Simulation summary

| Formula | Space group | System | Method | Remark | Result | experimental value |
|---|---|---|---|---|---|---|
| CuAsO4 | C2/c | - | PBEsol | - | calculated largest energy gap near the Fermi level 2.130 eV; calculated E$_{LUMO}$ − E$_{HOMO}$ 0.992 eV | - |
| Bi2O2Se | I4/mmm | Cr substituting for Bi, 1 in 10 | TASK | - | calculated largest energy gap near the Fermi level 1.589 eV; calculated E$_{LUMO}$ − E$_{HOMO}$ 0.000 eV | - |
| hexagonal GdInO$_3$ | P6$_3$cm | gallium atom occupying an indium lattice site (Ga$_{\mathrm{In}}$), 1-in-6 replacement | M06-SX | - | calculated largest energy gap near the Fermi level 3.761 eV; calculated E$_{LUMO}$ − E$_{HOMO}$ 3.761 eV; total magnetic moment per cell 42 μB; largest single-site spin moment (m$_{max}$) 6.889 μB | - |
| Hg3S2F2 | I213 | neutral Hg vacancy, 28-atom cell | HSE06 | doubtful: the cell, or its vacuum, may be too small for this result | calculated largest energy gap near the Fermi level 3.092 eV; calculated E$_{LUMO}$ − E$_{HOMO}$ 3.092 eV | - |
| HfS$_2$Te$_2$Zr | - | bismuth atom occupying a tellurium lattice site (Bi$_{\mathrm{Te}}$) (next to 2 Hf and 1 Zr) in a sheet, 8.33% Bi-doped | optB88-vdW | - | calculated largest energy gap near the Fermi level 0.239 eV; calculated E$_{LUMO}$ − E$_{HOMO}$ 0.000 eV | - |
| B-O$_5$V$_2$ | - | ruthenium atom occupying a vanadium lattice site (Ru$_{\mathrm{V}}$), 1-in-8 replacement | r²SCAN | - | calculated largest energy gap near the Fermi level 0.704 eV; calculated E$_{LUMO}$ − E$_{HOMO}$ 0.704 eV | undoped O5V2 (Pmmn): band gap 2.2 eV |
| triclinic Cd$_7$HgS$_4$Se$_4$ | P1 | neutral vacant sulfur site (Va$_{\mathrm{S}}$) (site 2 of 4), calculated in a cell of 32 atoms | HSE06 | - | calculated largest energy gap near the Fermi level 2.130 eV; calculated E$_{LUMO}$ − E$_{HOMO}$ 2.130 eV | - |
| monoclinic I$_3$SbZn$_3$ | Pm | - | MS1 | - | calculated largest energy gap near the Fermi level 1.237 eV; calculated E$_{LUMO}$ − E$_{HOMO}$ 1.237 eV | - |
| β′-MoO3 | P21/c | - | HLE17 | - | calculated largest energy gap near the Fermi level 1.425 eV; calculated E$_{LUMO}$ − E$_{HOMO}$ 1.425 eV | MoO3 (Pnma): band gap 2.9 eV |
| half-Heusler GePtTi | - | magnesium atom occupying a titanium lattice site (Mg$_{\mathrm{Ti}}$), 1-in-8 replacement | HLE16 | - | calculated largest energy gap near the Fermi level 0.463 eV; calculated E$_{LUMO}$ − E$_{HOMO}$ 0.000 eV | - |
| cubic Ag$_4$O$_4$STe | P2$_1$3 | - | HISS | - | calculated largest energy gap near the Fermi level 2.225 eV; calculated E$_{LUMO}$ − E$_{HOMO}$ 2.225 eV | - |
| monoclinic Pb$_4$S$_2$SeTe | Pm | - | HSE06 | - | calculated largest energy gap near the Fermi level 0.682 eV; calculated E$_{LUMO}$ − E$_{HOMO}$ 0.682 eV | - |
| monoclinic Cs$_4$Re$_6$Se$_{13}$ | C2/c | osmium atom occupying a rhenium lattice site (Os$_{\mathrm{Re}}$) (site 2 of 3), 1-in-12 replacement | HSE06 | - | calculated largest energy gap near the Fermi level 1.018 eV; calculated E$_{LUMO}$ − E$_{HOMO}$ 1.018 eV; total magnetic moment per cell 1 μB; largest single-site spin moment (m$_{max}$) 0.265 μB | - |
| MgYGaS4 | Imma | - | HSE06 | - | calculated largest energy gap near the Fermi level 1.395 eV; calculated E$_{LUMO}$ − E$_{HOMO}$ 1.395 eV | - |
| AlVO4 | P2/c | neutral Li interstitial, 24-atom cell | B3LYP | doubtful | calculated largest energy gap near the Fermi level 2.083 eV; calculated E$_{LUMO}$ − E$_{HOMO}$ 2.083 eV | - |
| S$_2$Ti | - | bismuth atom occupying a titanium lattice site (Bi$_{\mathrm{Ti}}$) in a sheet, 1-in-12 replacement | HSE06 | - | calculated largest energy gap near the Fermi level 0.831 eV; calculated E$_{LUMO}$ − E$_{HOMO}$ 0.000 eV | - |